First-principles data

## a free-standing (001) film of 2 cation layers cut from polar orthorhombic (Pca21) ZrO2, polar axis c, in-plane lattice relaxed, with areas as cut, bare, faces named by its polarization as cut
r2SCAN+rVV10 results
remark: not checked against measurements; the film left that phase as it relaxed, and what it became depends on the search
out-of-plane distance between metal-ion layers 1 and 2, numbered from the positively poled face: 2.414 Å

## a free-standing (011) film of 12 cation layers cut from polar orthorhombic (Pca21) Hf0.5Zr0.5O2, polar axis c, Hf and Zr in alternate planes, with 1 × (OH⁻ added on the positive face and H⁺ added on the negative face) per 37 Å² cell
r2SCAN+rVV10 results
remark: not checked against measurements
out-of-plane distance between metal-ion layers 1 and 2, numbered from the positively poled face: 1.387 Å
out-of-plane distance between metal-ion layers 2 and 3, numbered from the positively poled face: 1.977 Å
out-of-plane distance between metal-ion layers 3 and 4, numbered from the positively poled face: 1.727 Å
out-of-plane distance between metal-ion layers 4 and 5, numbered from the positively poled face: 1.826 Å
out-of-plane distance between metal-ion layers 5 and 6, numbered from the positively poled face: 1.760 Å
out-of-plane distance between metal-ion layers 6 and 7, numbered from the positively poled face: 1.802 Å

## unsupported 10-cation-layer (101) slab cleaved from ferroelectric o-HfO₂ (Pca21), polar axis [001], no adsorbates
r2SCAN+rVV10 results
remark: not checked against measurements; it may have no barrier to the lower form; only metastable
out-of-plane distance between metal-ion layers 1 and 2, numbered from the positively poled face: 1.813 Å
out-of-plane distance between metal-ion layers 2 and 3, numbered from the positively poled face: 1.736 Å
out-of-plane distance between metal-ion layers 3 and 4, numbered from the positively poled face: 1.751 Å
out-of-plane distance between metal-ion layers 4 and 5, numbered from the positively poled face: 1.885 Å
out-of-plane distance between metal-ion layers 5 and 6, numbered from the positively poled face: 1.823 Å
out-of-plane distance between metal-ion layers 6 and 7, numbered from the positively poled face: 1.820 Å